| Crystal | Case | Theory | C-H distance in the transition state (breaking bond) [Å] | Magnitude of the transition state's imaginary frequency (rigid slab) [cm-1] | Net Bader charge on the adsorbate in the transition state [e] | Zero-point correction to the forward barrier [eV] |
|---|---|---|---|---|---|---|
| reaction dmbd* → CH3C(CH)C(CH2)CH3* + H* on Ru(10-15) | dmbd: 2,3-dimethylbutadiene | rev-vdW-DF2 | 1.75 | 821 | -0.48 | -0.17 |